compound, symmetry, functional, remark, result
Cr2Fe3Ge2, No. 160, r2SCAN, the magnetic order is undecided, largest atomic magnetic moment 3.08 Bohr magnetons; μ_0M_s 0.98 T; absolute DOS spin polarization at E_F 20 %
CsCoFeO4, No. 82, r²SCAN+U, -, net magnetic moment μ 0.00 μ_B/atom